DFT results

| crystal | symmetry | system | functional | remark | result |
|---|---|---|---|---|---|
| cubic Co<sub>2</sub>ZnSi (cobalt zinc silicide) | Fm-3m | Ge-on-Si substitution, site fraction 1/8 | r2SCAN meta-GGA | - | electronic density of states near the Fermi level (within about 0.4 eV) 0.580 states/eV per atom |
| monoclinic Ba<sub>2</sub>SrMg<sub>2</sub>As<sub>4</sub> (barium strontium magnesium arsenide) | C2/m | - | PET-OMat-S (machine-learned potential) | - | bulk modulus B 39 GPa |
| tetragonal U<sub>2</sub>O<sub>2</sub>Te | I4/mmm | neutral U monovacancy, 25-atom host supercell | HSE12s | - | total magnetic moment per cell 24 Bohr magnetons; maximum atom-resolved spin moment 2.028 Bohr magnetons |
| trigonal InAl<sub>3</sub>PAs<sub>3</sub> | P3m1 | neutral Al monovacancy (site 1 of 3), supercell size: 32 atoms, reference: pure elements | SCAN+rVV10 | doubtful: it includes the strain energy of another functional's geometry | E<sub>form</sub> 4.55 eV |
| orthorhombic RhAl<sub>3</sub> intermetallic | Pnma | - | DFT (PBEsol) | - | E<sub>f</sub> -0.64 eV/atom |
| monoclinic AlGa<sub>3</sub>Te<sub>2</sub>SSe | Cm | - | r2SCAN+D3(BJ) | doubtful: it includes the strain energy of another functional's geometry | E<sub>f</sub> -0.58 eV/atom |
| tetragonal AgCu<sub>2</sub>Al intermetallic | P4mm | (110) surface, 6.5-Å-thick slab | SevenNet-0 (machine-learned potential) | - | surface energy γ 0.99 J/m2 |
| orthorhombic Pt<sub>5</sub>Cu<sub>2</sub>Ga intermetallic | Pbam | (100) surface, 10.7-Å-thick slab | HISS | doubtful: it includes the strain energy of another functional's geometry | surface energy γ 2.00 J/m2 |
| tetragonal MgAg<sub>2</sub>Cu intermetallic | I4/mmm | (100) surface, 10.0-Å-thick slab | HSE06 hybrid DFT | - | electronic density of states near the Fermi level (within about 0.2 eV) 0.292 states/eV per atom |
| arsenopyrite-type FeAsSe | - | - | PBEsol+DMFT | - | maximum dynamically screened moment of a d shell in the paramagnetic state 0.000 Bohr magnetons; max. d-shell μ<sub>inst</sub> 1.598 Bohr magnetons |
| monoclinic Fe<sub>3</sub>PdNi<sub>6</sub> intermetallic | P2<sub>1</sub>/m | - | PET-OMat-S (machine-learned potential) | - | lowest q = 0 optical phonon frequency ν<sub>opt</sub> (minus sign if imaginary) 94.31 cm^-1 |
| Zr5Pb3 | P63/mcm | neutral Pb vacancy, 32-atom cell | HSE06 hybrid DFT | - | electronic density of states near the Fermi level (within about 0.4 eV) 0.542 states/eV per atom |
| YHBrI | R3m | sheet, 2 layers | rev-vdW-DF2 | - | theoretical minimum vertical band gap 3.197 eV |
| tetragonal Sr<sub>3</sub>CaS<sub>4</sub> (strontium calcium sulfide) | P4/mmm | Se-on-S substitution (next to 6 Sr), site fraction 1/16 | HSE06 hybrid DFT | - | theoretical maximum bandgap in the neighbourhood of the Fermi energy 3.410 eV; theoretical ε(lowest unoccupied) − ε(highest occupied) 3.410 eV |
| Co2Ni8Zn | C2/m | (100) surface, 6.1 Å film | HSE06 hybrid DFT | doubtful | vacuum work function 4.20 eV |
| monoclinic Pt<sub>4</sub>S<sub>5</sub>Te<sub>3</sub> | Pm | - | r2SCAN+D3(BJ)-ATM+SOC | doubtful: it includes the strain energy of another functional's geometry | E<sub>f</sub> -0.44 eV/atom |